Computed values

With LC-ωPBE-D3(BJ)/SMD//B3LYP-D4, we obtain for the reaction of the OH⁻ anion with SiH$_2$(OH)–GeH$_3$ (model compound for SiGe) that cleaves the Si–Ge linkage in water (3 extra explicit H2O, [etchant] = 1 M, associative pathway) (remark: this method missed its lab check; in ωB97M-V/SMD it lies below a neighboring minimum, so is no barrier from that side) a Gibbs energy of the second transition state relative to the separated reactants (Si-Ge breaks, 25 °C) of 20.7 kJ/mol.
Calculations on aqueous-phase silicon–nitrogen bond hydrolysis assisted by NH$_3$ in silicon nitride modeled as the Si(NH$_2$)$_2$(OH)-NHSiH$_3$ cluster (3 extra explicit H2O, [etchant] = 1 M, associative pathway) with PBE0-D3(BJ)/SMD//B3LYP-D4 (remark: this method missed its lab check; in ωB97M-V/SMD it lies below a neighboring minimum, so is no barrier from that side) yield a Gibbs energy of the second transition state relative to the separated reactants (H transfer, 25 °C) of 41.0 kJ/mol and a Gibbs energy of the fourth transition state relative to the separated reactants (H transfer, 25 °C) of 28.0 kJ/mol.
Calculations on the reaction in which H$_2$PO$_4$⁻ cleaves the B–O bond of the borosilicate glass model fragment B(OH)$_2$-OSi(OH)$_3$ in an aqueous medium (3 extra explicit H2O, [etchant] = 1 M, associative pathway) with ωB97M-V/SMD//B3LYP-D4 (remark: this method missed its lab check; in ωB97M-V/SMD it lies below a neighboring minimum, so is no barrier from that side) yield a Gibbs energy of the second transition state relative to the separated reactants (H transfer, 25 °C) of 33.3 kJ/mol and a Gibbs energy of the third transition state relative to the separated reactants (B-O breaks, 25 °C) of 32.3 kJ/mol.
Calculations on the aqueous cleavage of the B-O bond of B(OH)2-OSi(OH)3 (a cluster model of borosilicate glass) by water (helped by NH4⁺) (3 extra explicit H2O, [etchant] = 1 M, associative pathway) with ωB97M-V/C-PCM//B3LYP-D4 (remark: this method missed its lab check; in ωB97M-V/SMD it lies below a neighboring minimum, so is no barrier from that side) yield a Gibbs energy of the second transition state relative to the separated reactants (H transfer, 25 °C) of 51.8 kJ/mol.